Calculated properties

Task: estimate the PBEsol + Landauer transport result for the hcp-Ru (213̄1) twin boundary (solute: Mn) (substitutional at Ru site, 3.21 solute atoms/nm²) (remark: the same calculation in r2SCAN missed its lab check on pure metals' clean boundaries; the functionals differ widely on the added resistance; what a magnetic solute adds depends strongly on the functional; may not be converged).
Answer: spin-up RA product 1.56 fΩ m² and specific resistance of the spin-down channel 1.70 fΩ m²

Q: What does PBEsol + Landauer transport give for the L10 TiAl(101) / 7.2 F atoms per nm² / L10 TiAl(101) junction (layers listed bottom to top, parallel close-packed rows, the two electrodes aligned) (remark: the same calculation in r2SCAN missed its lab check on sharp joins of pure metals; an idealized interface; its magnetic state is unsure)?
A: The spin-up RA product is 4.98 fΩ m² and the specific resistance of the spin-down channel is 4.98 fΩ m².

Q: What does r²SCAN + Landauer transport give for substitutional Mn on the Al sublattice at the Σ11 (113)[11̄0] symmetric tilt boundary in L12 Al₃Sc (number of solute atoms per unit GB area = 0.9 nm⁻²) (remark: this method missed its lab check on pure metals' clean boundaries; what a magnetic solute adds depends strongly on the functional; may not be converged)?
A: The spin-up RA product is 3.12 fΩ m² and the specific resistance of the spin-down channel is 3.34 fΩ m².

Task: estimate the LDA + Landauer transport result for substitutional Co on the Al site of the Σ9(221)[11̄0] symmetric tilt grain boundary in CsCl-type RuAl (number of solute atoms per unit GB area = 1.25 nm⁻²) (remark: the same calculation in r2SCAN missed its lab check on pure metals' clean boundaries; what a magnetic solute adds depends strongly on the functional; the functionals differ on the solute's moment; may not be converged).
Answer: spin-up RA product 1.94 fΩ m² and specific resistance of the spin-down channel 2.11 fΩ m²